First-principles data

With PBE0-D3(BJ)//ωB97X-D3(BJ), we obtain for the entrance-channel complex of the gas-phase WOCl4 + N2H4 → WO(NH2NH)Cl3 + HCl protolysis (singlet spin state) (remark: not checked against measurements) a ΔH_298 with respect to the isolated reactants of -97.8 kJ mol⁻¹.
With PW6B95-D3(BJ)//ωB97X-D3(BJ) (ωB97X-V for some structures), we obtain for an intermediate of the gas-phase reaction WCl5 + Si(NH2)4 → W(NHSi(NH2)3)Cl4 + HCl (doublet, whose only reacting bonds are the old H-N and the new W-N; second reactant: a molecular model of an amino group; surface modeled: silicon nitride) (remark: not checked against measurements; strong spin-orbit coupling is left out) a ΔH_298 with respect to the isolated reactants of -43.8 kJ mol⁻¹.
With PBE0-D3(BJ)//ωB97X-D3(BJ), we obtain for an intermediate formed when IrF6 undergoes gas-phase ligand exchange with BCl3 to yield IrClF5 and BCl2F (quartet, whose only reacting bonds are the old Ir-F and the new B-F) (remark: not checked against measurements; strong spin-orbit coupling is left out) a ΔH_298 with respect to the isolated reactants of 48.7 kJ mol⁻¹.
With PBE0-D3(BJ)//ωB97X-D3(BJ), we obtain for the reactant complex of the gas-phase abstraction Ru(C6H6)(chd) + H → Ru(cyclo[CH2CHCHCHCHCH])(C6H6) + H2 (doublet; chd: 1,3-cyclohexadiene) (remark: not checked against measurements) a ΔH_298 with respect to the isolated reactants of -66.1 kJ mol⁻¹.
Calculations on an intermediate of the gas-phase ligand exchange Ru(EtCp)(dmpd) + Al(CH3)3 → Ru(EtCp)(CH3) + Al(dmpd)(CH3)2 (singlet, with both the old and the new bonds; dmpd: 2,4-dimethylpentadienyl) with ωB97M-V//ωB97X-D3(BJ) (remark: not checked against measurements) yield a ΔH_298 with respect to the isolated reactants of -7.3 kJ mol⁻¹.
Calculations on the pre-reactive complex in the gas-phase reaction of HfI4 with Si(OH)(OSiH3)3 to give Hf(OH)I3 and SiI(OSiH3)3 (singlet; second reactant: a molecular model of a lone silanol; surface modeled: silica) with r2SCAN-D4//ωB97X-D3(BJ) (remark: not checked against measurements) yield a ΔH_298 with respect to the isolated reactants of -60.5 kJ mol⁻¹.
Calculations on the reactant complex of the gas-phase oxidative addition Ir(C2H4)Cp + HI → IrH(C2H4)CpI (singlet) with PBE0-D3(BJ)//ωB97X-D3(BJ) (remark: not checked against measurements) yield a ΔH_298 with respect to the isolated reactants of -83.4 kJ mol⁻¹.
With PBE0-D3(BJ)//ωB97X-D3(BJ), we obtain for the post-reaction complex of the abstraction MoF6 + H → MoF5 + HF in the gas phase (S = 1/2) (remark: not checked against measurements) a ΔH_298 with respect to the isolated reactants of -227.4 kJ mol⁻¹.
Calculations on an intermediate formed when Nb(CH3O)5 undergoes gas-phase ligand exchange with AlH3 to yield NbH(CH3O)4 and AlH2(CH3O) (on the singlet surface, new bonds made with the old ones still present) with PW6B95-D3(BJ)//ωB97X-D3(BJ) (remark: not checked against measurements) yield a ΔH_298 with respect to the isolated reactants of -171.0 kJ mol⁻¹.
Calculations on the reactant complex of the gas-phase protolysis TaI5 + HCOOH → Ta(HCOO)I4 + HI (singlet) with ωB97M-V//ωB97X-D3(BJ) (remark: not checked against measurements) yield a ΔH_298 with respect to the isolated reactants of -75.6 kJ mol⁻¹.
Calculations on the entrance-channel complex of the gas-phase InCl3 + HI → InCl2I + HCl protolysis (singlet spin state) with r2SCAN-D4//ωB97X-D3(BJ) (remark: not checked against measurements) yield a ΔH_298 with respect to the isolated reactants of -34.3 kJ mol⁻¹.
Calculations on the product adduct in the gas-phase ligand-exchange reaction of InF3 with Si2H6 to give InHF2 and SiH3SiH2F (singlet spin state) with PBE0-D3(BJ)//ωB97X-D3(BJ) (remark: not checked against measurements) yield a ΔH_298 with respect to the isolated reactants of -151.5 kJ mol⁻¹.
Calculations on the reactant complex of the gas-phase abstraction Ir(MeCp)(cod) + OH → Ir(cyclo[CH2CH2CHCHCH2CHCHCH])(MeCp) + H2O (doublet; cod: 1,5-cyclooctadiene) with r2SCAN-D4//ωB97X-D3(BJ) (remark: not checked against measurements) yield a ΔH_298 with respect to the isolated reactants of -92.8 kJ mol⁻¹.
Calculations on an intermediate of the gas-phase ligand exchange ZnCl2 + Al(C2H5)3 → Zn(C2H5)Cl + Al(C2H5)2Cl (singlet, with both the old and the new bonds) with r2SCAN-D4//ωB97X-D3(BJ) (remark: not checked against measurements) yield a ΔH_298 with respect to the isolated reactants of -113.7 kJ mol⁻¹.
Calculations on an intermediate of the gas-phase ligand exchange Ni(CH2CHCH2)Cp + Al(CH3)3 → Ni(CH3)Cp + Al(CH2CHCH2)(CH3)2 (on the singlet surface, new bonds made with the old ones still present) with ωB97M-V//ωB97X-D3(BJ) (remark: not checked against measurements) yield a ΔH_298 with respect to the isolated reactants of -6.0 kJ mol⁻¹.
Calculations on the pre-abstraction complex for TiF4 + CH3 → TiF3 + CH3F (gas phase) (S = 1/2) with ωB97M-V//ωB97X-D3(BJ) (remark: not checked against measurements) yield a ΔH_298 with respect to the isolated reactants of -7.7 kJ mol⁻¹.
With r2SCAN-D4//ωB97X-D3(BJ), we obtain for the post-reaction complex of the abstraction PtF6 + H → PtF5 + HF in the gas phase (S = 1/2) (remark: not checked against measurements; strong spin-orbit coupling is left out) a ΔH_298 with respect to the isolated reactants of -390.7 kJ mol⁻¹.
With ωB97M-V//ωB97X-D3(BJ), we obtain for the pre-reaction complex of the gas-phase reaction MoOF4 + Si(OH)(CH3)(OSiH3)2 → Mo(OSi(CH3)(OSiH3)2)(OH)F4 (singlet; second reactant: a molecular model of a silanol beside a methyl; surface modeled: a low-k organosilicate) (remark: not checked against measurements) a ΔH_298 with respect to the isolated reactants of -78.2 kJ mol⁻¹.
Calculations on the pre-reactive complex in the gas-phase reaction of MoOF4 with Si(OSiH3)3 to give MoOF3 and SiF(OSiH3)3 (doublet; second reactant: a molecular model of an E′ centre, which is a threefold Si with an unpaired electron; surface modeled: silica) with ωB97M-V//ωB97X-D3(BJ) (remark: not checked against measurements) yield a ΔH_298 with respect to the isolated reactants of -54.9 kJ mol⁻¹.
With PW6B95-D3(BJ)//ωB97X-D3(BJ), we obtain for the entrance-channel complex of the gas-phase CH3C(O)OH + c-(NHSiH2NHSiH2) → CH3C(O)OSiH2NHSiH2NH2 reaction (singlet; second reactant: a molecular model of a silazane ring of two Si; surface modeled: silicon nitride) (remark: not checked against measurements; a structure keeps a stray imaginary mode) a ΔH_298 with respect to the isolated reactants of -31.1 kJ mol⁻¹.
With PBE0-D3(BJ)//ωB97X-D3(BJ), we obtain for the product complex of the gas-phase ligand exchange Ir(CH2CHCH2)(CO)3 + BH3 → IrH(CO)3 + BH2CH2CHCH2 (singlet) (remark: not checked against measurements) a ΔH_298 with respect to the isolated reactants of -101.9 kJ mol⁻¹.
With PBE0-D3(BJ)//ωB97X-D3(BJ), we obtain for the entrance-channel complex of the gas-phase NiCl2 + HCOOH → Ni(HCOO)Cl + HCl protolysis (spin triplet) (remark: not checked against measurements) a ΔH_298 with respect to the isolated reactants of -101.4 kJ mol⁻¹.
With PW6B95-D3(BJ)//ωB97X-D3(BJ), we obtain for the product complex of the gas-phase ligand exchange Co(CH2CHCH2)(CO)3 + SiH2Cl2 → CoCl(CO)3 + SiH2ClCH2CHCH2 (singlet) (remark: not checked against measurements) a ΔH_298 with respect to the isolated reactants of 18.8 kJ mol⁻¹.
Calculations on the reactant complex of the gas-phase ligand exchange CuCl + AlH(CH3)2 → CuH + Al(CH3)2Cl (singlet) with r2SCAN-D4//ωB97X-D3(BJ) (remark: not checked against measurements) yield a ΔH_298 with respect to the isolated reactants of -170.1 kJ mol⁻¹.
Calculations on the product adduct in the gas-phase ligand-exchange reaction of Co(CH2CHCH2)(CO)3 with Si2H6 to give CoH(CO)3 and CH2CHCH2SiH2SiH3 (singlet spin state) with r2SCAN-D4//ωB97X-D3(BJ) (remark: not checked against measurements) yield a ΔH_298 with respect to the isolated reactants of -13.7 kJ mol⁻¹.
With r2SCAN-D4//ωB97X-D3(BJ), we obtain for the product complex of the gas-phase protolysis Rh(C2H4)2(acac) + CH3OH → Rh(C2H4)2(CH3O) + Hacac (singlet; Hacac: acetylacetone (enol), acac: acetylacetonate) (remark: not checked against measurements) a ΔH_298 with respect to the isolated reactants of 46.5 kJ mol⁻¹.
Calculations on the reactant complex of the gas-phase protolysis Ni(acac)2 + N2H4 → Ni(NH2NH)(acac) + Hacac (triplet; Hacac: acetylacetone (enol), acac: acetylacetonate) with r2SCAN-D4//ωB97X-D3(BJ) (remark: not checked against measurements; a ground state's spin is unsure) yield a ΔH_298 with respect to the isolated reactants of -88.4 kJ mol⁻¹.
Calculations on the pre-abstraction complex for AlH(CH3)2 + CH3 → Al(CH3)2 + CH4 (gas phase) (S = 1/2) with PBE0-D3(BJ)//ωB97X-D3(BJ) (remark: not checked against measurements) yield a ΔH_298 with respect to the isolated reactants of -29.1 kJ mol⁻¹.
With PW6B95-D3(BJ)//ωB97X-D3(BJ), we obtain for the entrance-channel complex of the gas-phase WF6 + AlCl3 → WClF5 + AlCl2F exchange reaction (singlet spin state) (remark: not checked against measurements) a ΔH_298 with respect to the isolated reactants of -38.0 kJ mol⁻¹.
With r2SCAN-D4//ωB97X-D3(BJ), we obtain for the reactant complex of the gas-phase abstraction Co(tmeda)Cl2 + H → Co(CH3N(CH2)CH2CH2N(CH3)CH3)Cl2 + H2 (triplet; tmeda: tetramethylethylenediamine) (remark: not checked against measurements) a ΔH_298 with respect to the isolated reactants of -122.3 kJ mol⁻¹.
Calculations on a reaction intermediate (SiH2Cl2 + SiH2 → SiH3SiHCl2, insertion, gas phase) (2S+1 = 1, bonds present: old and new, off-path structure) with r2SCAN-D4//ωB97X-D3(BJ) (remark: not checked against measurements) yield a ΔH_298 with respect to the isolated reactants of -106.8 kJ mol⁻¹.
With PBE0-D3(BJ)//ωB97X-D3(BJ), we obtain for the reactant complex of the gas-phase protolysis PtCl2(CO)2 + HCOOH → Pt(HCOO)Cl(CO)2 + HCl (singlet) (remark: not checked against measurements) a ΔH_298 with respect to the isolated reactants of -36.1 kJ mol⁻¹.